KRhSe2 (R-3m), +2% uniaxial strain along [0001]
functional: DSH
calculated direct band gap: 2.278 eV

copper cadmium mercury bromide (Cu₄CdHgBr₈) (Amm2, orthorhombic)
functional: DFT-PBEsol
calculated direct band gap: 0.251 eV

YScCSe (P63mc)
functional: DFT-HSE06
calculated direct band gap: 1.215 eV

molybdenum vanadium rhenium sulfide (Mo₂VReS₈) (Imm2, orthorhombic), biaxially strained by +2.4% in the (010) plane
functional: optB88-vdW
calculated direct band gap: 0.762 eV

silicon monoselenide (C2/m, monoclinic)
functional: DFT-HSE06
remark: doubtful
calculated direct band gap: 1.083 eV

Ba₂OTe (P4/nmm, tetragonal)
functional: DD-PBE0
calculated direct band gap: 2.919 eV
experimental value: optical gap 3.0 eV (approximate value)

AlGaBP₃ (Cm, monoclinic), lattice fixed to that of GaAlBAs₃
functional: HSE03
calculated direct band gap: 1.923 eV
orientationally averaged effective hole mass (harmonic average): 0.260 m_e

Pb7S3SeTe3 (R3m), -4.5% biaxial strain in the (10-10) plane
functional: DFT-HSE06
calculated direct band gap: 0.618 eV